* hydroxylated wurtzite ZnO(10-10), with 3.0 terminal OH, 3.0 bridging OH and 3.0 H2O per nm², Si atom (in C3H9Si; bonded to 3 C, and to O of the surface) of reacted SiMe3Cl (split into C3H10OSi (with OH from the slab, with no bond to the surface) and Cl (on Zn)), coverage 0.75 per nm²: PBEsol ΔSCF on r2SCAN+rVV10 geometries (remark: not checked against measurements; other products may be lower) Si 2p3/2 binding energy minus that of Si bonded to 3 C and one Cl in Si(CH3)3Cl gas -1.30 eV